DFT results

Crystal, Space group, Functional, Energy of mixing from MnRh2Al and MnRh2Si in the Fm-3m structure [meV/atom]
Mn2Rh4AlSi, #123, PBEsol, -28.57